Computed values

Cs3 H5 Mg1 (P4/mmm); r²SCAN; density: 3.53 g/cm³; energy above competing phases: 14 meV/atom; cohesive energy: 2.02 eV/atom